r²SCAN+rVV10 gives W2MoTe4S2 [P3m1] an electrons per atom (filled shells, Te 5p) of 4.1, a band centre from the Fermi level (filled shells, Te 5p) of -3.26 eV, an electrons per atom (filled shells, S 3p) of 4.4 and a band centre from the Fermi level (filled shells, S 3p) of -4.51 eV.
r2SCAN gives Y4Rh7Bi6 [Im-3m] an electrons per atom (filled shells, Y 4d) of 2.1, a band centre from the Fermi level (filled shells, Y 4d) of -2.92 eV, an electrons per atom (filled shells, Rh 4d) of 8.4, a band centre from the Fermi level (filled shells, Rh 4d) of -2.51 eV, an electrons per atom (filled shells, Bi 6s) of 1.6 and a band centre from the Fermi level (filled shells, Bi 6s) of -11.94 eV.
r²SCAN+rVV10 predicts that BaSnS2 [Pmn2_1] has an electrons per atom (filled shells, Ba 5p) of 6.0, a band centre from the valence band top (filled shells, Ba 5p) of -12.34 eV, an electrons per atom (filled shells, Sn 5s) of 1.8, a band centre from the valence band top (filled shells, Sn 5s) of -5.69 eV, an electrons per atom (filled shells, Sn 5p) of 1.8 and an electrons per atom (filled shells, S 3p) of 5.0.
r²SCAN+rVV10 predicts that SnAs2Se4 [R-3m] has an electrons per atom (filled shells, Sn 5s) of 1.8, a band centre from the valence band top (filled shells, Sn 5s) of -5.87 eV, an electrons per atom (filled shells, Sn 5p) of 1.8, an electrons per atom (filled shells, As 4s) of 1.9, a band centre from the valence band top (filled shells, As 4s) of -10.55 eV and an electrons per atom (filled shells, As 4p) of 2.7.
r2SCAN predicts that CrNiAl2 [P4/mmm] has an electrons per atom (filled shells, Cr 3d) of 5.3, a band centre from the Fermi level (filled shells, Cr 3d) of -2.30 eV, an electrons per atom (filled shells, Ni 3d) of 8.9, a band centre from the Fermi level (filled shells, Ni 3d) of -2.31 eV, an electrons per atom (filled shells, Al 3p) of 2.3 and a band centre from the Fermi level (filled shells, Al 3p) of -4.10 eV.
r2SCAN gives Eu3WO6(BO3) [P6_3] an electrons per atom (filled shells, B 2p) of 1.0, a band centre from the valence band top (filled shells, B 2p) of -4.35 eV, an electrons per atom (filled shells, O 2p) of 4.8 and a band centre from the valence band top (filled shells, O 2p) of -2.58 eV.
r2SCAN predicts that YFePt6 [P4/mmm] has an electrons per atom (filled shells, Y 4d) of 2.2, a band centre from the Fermi level (filled shells, Y 4d) of -3.42 eV, an electrons per atom (filled shells, Fe 3d) of 6.3, a band centre from the Fermi level (filled shells, Fe 3d) of -4.30 eV, an electrons per atom (filled shells, Pt 5d) of 9.0 and a band centre from the Fermi level (filled shells, Pt 5d) of -3.35 eV.
r2SCAN predicts that Hf2TiNi4As4 [Pm] has an electrons per atom (filled shells, Hf 5d) of 3.2, a band centre from the Fermi level (filled shells, Hf 5d) of -3.37 eV, an electrons per atom (filled shells, Ti 3d) of 3.0, a band centre from the Fermi level (filled shells, Ti 3d) of -2.39 eV, an electrons per atom (filled shells, Ni 3d) of 8.9 and a band centre from the Fermi level (filled shells, Ni 3d) of -2.37 eV.
r2SCAN predicts that Sc4In5Ga2 [P2/m] has an electrons per atom (filled shells, Ga 4s) of 1.1, a band centre from the Fermi level (filled shells, Ga 4s) of -6.76 eV, an electrons per atom (filled shells, Ga 4p) of 2.4 and a band centre from the Fermi level (filled shells, Ga 4p) of -3.03 eV.
r²SCAN+rVV10 gives Rb2TaOCl5 [I4mm] an electrons per atom (filled shells, Rb 4p) of 6.0, a band centre from the valence band top (filled shells, Rb 4p) of -8.74 eV, an electrons per atom (filled shells, Ta 5d) of 2.7, a band centre from the valence band top (filled shells, Ta 5d) of -3.05 eV, an electrons per atom (filled shells, O 2p) of 4.7 and a band centre from the valence band top (filled shells, O 2p) of -2.10 eV.
r2SCAN gives Sr8Ga3N8 [C2/m] an electrons per atom (filled shells, Ga 4s) of 0.9, a band centre from the Fermi level (filled shells, Ga 4s) of -7.98 eV, an electrons per atom (filled shells, Ga 4p) of 1.3, a band centre from the Fermi level (filled shells, Ga 4p) of -3.61 eV, an electrons per atom (filled shells, N 2p) of 4.5 and a band centre from the Fermi level (filled shells, N 2p) of -2.80 eV.
r²SCAN+rVV10 predicts that Cs4VTe4 [P4_2/nmc] has an electrons per atom (filled shells, Cs 5p) of 6.0, a band centre from the valence band top (filled shells, Cs 5p) of -8.99 eV, an electrons per atom (filled shells, V 3d) of 3.7, a band centre from the valence band top (filled shells, V 3d) of -1.93 eV, an electrons per atom (filled shells, Te 5s) of 1.8 and a band centre from the valence band top (filled shells, Te 5s) of -10.38 eV.
r2SCAN predicts that ScHf4C3N2 [R-3m] has an electrons per atom (filled shells, N 2p) of 4.2 and a band centre from the Fermi level (filled shells, N 2p) of -4.48 eV.
r2SCAN gives Rh4Cu3Sb [I4/mmm] an electrons per atom (filled shells, Sb 5p) of 3.1 and a band centre from the Fermi level (filled shells, Sb 5p) of -5.07 eV.
r2SCAN gives MgRh2Sb [Fm-3m] an electrons per atom (filled shells, Rh 4d) of 8.7, a band centre from the Fermi level (filled shells, Rh 4d) of -2.98 eV, an electrons per atom (filled shells, Sb 5s) of 1.5, a band centre from the Fermi level (filled shells, Sb 5s) of -11.27 eV, an electrons per atom (filled shells, Sb 5p) of 3.5 and a band centre from the Fermi level (filled shells, Sb 5p) of -5.23 eV.
r2SCAN gives PdAg2Zn [P4/mmm] an electrons per atom (filled shells, Pd 4d) of 9.6, a band centre from the Fermi level (filled shells, Pd 4d) of -2.80 eV, an electrons per atom (filled shells, Ag 4d) of 9.9, a band centre from the Fermi level (filled shells, Ag 4d) of -5.08 eV, an electrons per atom (filled shells, Zn 3d) of 10 and a band centre from the Fermi level (filled shells, Zn 3d) of -7.57 eV.
r²SCAN+rVV10 predicts that Na2MgSnSe4 [C2] has an electrons per atom (filled shells, Sn 5s) of 1.2, a band centre from the valence band top (filled shells, Sn 5s) of -7.56 eV, an electrons per atom (filled shells, Sn 5p) of 2.1, an electrons per atom (filled shells, Se 4p) of 5.0 and a band centre from the valence band top (filled shells, Se 4p) of -1.54 eV.
r2SCAN predicts that Mn5Sn [Cmmm] has an electrons per atom (filled shells, Mn 3d) of 5.6, a band centre from the Fermi level (filled shells, Mn 3d) of -3.46 eV, an electrons per atom (filled shells, Sn 5s) of 1.6, a band centre from the Fermi level (filled shells, Sn 5s) of -8.23 eV, an electrons per atom (filled shells, Sn 5p) of 3.7 and a band centre from the Fermi level (filled shells, Sn 5p) of -3.55 eV.
r2SCAN gives Nd2NCl3 [Pbcn] an electrons per atom (filled shells, Nd 5d) of 1.5, a band centre from the valence band top (filled shells, Nd 5d) of -2.08 eV, an electrons per atom (filled shells, N 2p) of 4.0, a band centre from the valence band top (filled shells, N 2p) of -0.52 eV, an electrons per atom (filled shells, Cl 3p) of 5.5 and a band centre from the valence band top (filled shells, Cl 3p) of -2.79 eV.
r2SCAN predicts that TlSrVO4 [P2_12_12_1] has an electrons per atom (filled shells, Tl 6s) of 1.8, a band centre from the valence band top (filled shells, Tl 6s) of -2.81 eV, an electrons per atom (filled shells, Tl 6p) of 0.6, a band centre from the valence band top (filled shells, Tl 6p) of -2.73 eV, an electrons per atom (filled shells, V 3d) of 3.0 and a band centre from the valence band top (filled shells, V 3d) of -3.29 eV.
r2SCAN gives AgPtO3 [Fd-3m] an electrons per atom (filled shells, Ag 4d) of 9.7, a band centre from the Fermi level (filled shells, Ag 4d) of -2.43 eV, an electrons per atom (filled shells, Pt 5d) of 7.4, a band centre from the Fermi level (filled shells, Pt 5d) of -4.28 eV, an electrons per atom (filled shells, O 2p) of 4.8 and a band centre from the Fermi level (filled shells, O 2p) of -3.90 eV.
r2SCAN predicts that ZrPdGe [P21/m] has an electrons per atom (filled shells, Ge 4p) of 3.1 and a band centre from the Fermi level (filled shells, Ge 4p) of -3.46 eV.
r2SCAN predicts that Ca3Ag7Zn4 [C2/m] has an electrons per atom (filled shells, Ag 4d) of 9.9, a band centre from the Fermi level (filled shells, Ag 4d) of -5.09 eV, an electrons per atom (filled shells, Zn 3d) of 10 and a band centre from the Fermi level (filled shells, Zn 3d) of -7.55 eV.
r2SCAN gives FePd12Al3 [P4/mmm] an electrons per atom (filled shells, Fe 3d) of 6.3, a band centre from the Fermi level (filled shells, Fe 3d) of -4.00 eV, an electrons per atom (filled shells, Pd 4d) of 9.3, a band centre from the Fermi level (filled shells, Pd 4d) of -2.87 eV, an electrons per atom (filled shells, Al 3p) of 1.9 and a band centre from the Fermi level (filled shells, Al 3p) of -3.91 eV.